DFT results

1. YRhZn (Cmcm, No. 63): HSE06 calculated energy gap 0.0 eV
2. SnGeSi₄ (P3m1, No. 156), pressure: 4 GPa: GW (G0W0 from r²SCAN) calculated energy gap 0.6 eV